Within r2SCAN+rVV10, a bilayer of α-In2Se3-type Ga2Se3 (fourfold side down) with its upper layer shifted 1/6 of the cell's long diagonal from AbBcA AcCbA stacking (sites lettered from the bottom, anions in capitals, AbBcA BaAcB is at 1/3) (remark: not checked against measurements) is found to have an energy relative to AbBcA BaAcB stacking of 40.63 meV per unit cell, a spacing of the atomic planes bounding the van der Waals gap of 3.511 angstrom and an electrostatic potential step Δφ across the slab (vacuum above minus below) of -2433.6 mV.